Simulation summary

amorphous InGaZnO4 of low density (5.53 g/cm³), Zn atom (bonded to 4 O; 1.99 Å from the defect) at an O vacancy (charge +2; the missing O was bonded to 2 In, 1 Ga and 1 Zn; nearest metals Ga at 2.0 Å, Zn at 2.0 Å, In at 2.2 Å, In at 2.7 Å and In at 2.8 Å); DFT-r2SCAN (remark: such values missed their lab check; a learned potential made the glass); quadrupole coupling C_Q of ⁶⁷Zn 22.2 MHz; field-gradient asymmetry η 0.86